First-principles data

When vacancy-mediated Na diffusion in OsAl (Pm-3m) (substituting for Os, as a complex with a vacant Os site) is calculated with PBEsol on r2SCAN geometries (remark: not checked against measurements; an upper bound; activation energies built on it missed their lab check), the barrier to long-range 3D migration is 3.06 eV and the energy of the highest solute–vacancy exchange transition state above the lowest-energy solute–vacancy pair is 0.81 eV.